| Compound | Space group | Case | Method | Remark | Result |
|---|---|---|---|---|---|
| V3PtN | C2/m, No. 12 | - | PBEsol | - | lowest optical phonon at the zone centre (negative if imaginary) 102.3 cm⁻¹ |
| NaO | P4_2/mnm, No. 136 | - | DD-r2SCANH | - | computed band gap 6.6 eV |
| TaCo2Al5 (100) | I4/mmm, No. 139 | slab thickness = 3.9 Å | PBEsol+SOC | - | magnetic moment 0.2 μB per atom |
| Zr3Sb4 | I4/mmm | Nb substituting for Zr (14-fold site), 1 in 15 | PET-OMat-S (machine-learned potential) | - | substitution energy 1.3 eV |
| L12 MnNi3 | Pm-3m | Cu substituting for Ni, 1 in 24 | r2SCAN+rVV10 | - | density of states within about 0.4 eV of the Fermi level 0.648 states/eV per atom; spin polarisation near the Fermi level -27.81 %; net spin moment of the cell 44.03 μB; largest spin moment on one atom 3.631 μB |
| ordered Ga0.6Al0.4P0.2As0.8 | Cm, No. 8 | - | TM | doubtful: it includes the strain energy of another functional's geometry | formation energy -0.4 eV per atom |
| BaRh2In (11-20) | R-3m, No. 166 | slab thickness = 11.5 Å | PET-OMat-S (machine-learned potential) | - | surface energy 0.9 J/m² |
| B5N3P2 | Imm2 | Zn substituting for B (next to 4 N), 1 in 35 | PET-OMat-S+D3(BJ) (machine-learned potential) | - | substitution energy 1.5 eV |
| Hf4BN2 | Cmcm, No. 63 | N-site O (O_N), substituted fraction x = 1/12 | BEEF-vdW | - | density of states within about 0.4 eV of the Fermi level 0.367 states/eV per atom |
| Mn2NiO8 | P-3, No. 147 | two-dimensional structure, layer count 3 | HSE06 | - | electron affinity 6.9 eV |
| Y4HfRh5 (110) | P4/mmm, No. 123 | slab thickness = 9.4 Å | r2SCAN+D3(BJ) | - | work function 3.6 eV |
| Hf2VTe6 | C2/m, No. 12 | two-dimensional structure, layer number N = 1 | rVV10 | - | formation energy -0.4 eV per atom |
| ordered GaTe0.25Se0.25S0.5 | Pm, No. 6 | - | rVV10 | - | formation energy -0.6 eV per atom |
| HgSb2S2Cl2 | C2/m, No. 12 | - | PET-OMat-S (machine-learned potential) | doubtful: it relaxed to a cell whose proportions differ from the given one's by over 8% | elastic Debye temperature 86.48 K |
| Ca3MgIn12 | P4/mmm | neutral Ca interstitial, 32-atom cell | HSE06 | - | density of states within about 0.4 eV of the Fermi level 0.394 states/eV per atom |
| CaInB2O6 | R-3, No. 148 | - | r2SCAN | - | density of states within about 0.4 eV of the Fermi level 0.443 states/eV per atom |